Simulation summary

Task: estimate the HSE06 hybrid DFT result for neutral Si on the Au site (Si_Au) in Mn4AuSiC2 (space group #187) (32-atom supercell, elemental reference states) (remark: doubtful: it includes the strain energy of another functional's geometry).
Answer: defect formation enthalpy ΔH_f 0.30 eV

Task: estimate the r2SCAN meta-GGA result for a neutral Si vacancy in Rb2SiAs2 (space group Ibam) (30-atom cell, from the pure elements).
Answer: defect formation enthalpy ΔH_f 2.98 eV

Q: What does LAK give for neutral Rh on the Ca site (Rh_Ca) in Ca2RhZn3 (space group #166) (24-atom supercell, elemental reference states) (remark: doubtful: it includes the strain energy of another functional's geometry)?
A: The defect formation enthalpy ΔH_f is -0.16 eV.

Task: estimate the r2SCAN meta-GGA result for neutral interstitial C (C_i) in AlB2-type NbB2 (space group #191) (supercell of 24 atoms, under niobium-rich conditions).
Answer: defect formation enthalpy ΔH_f 6.42 eV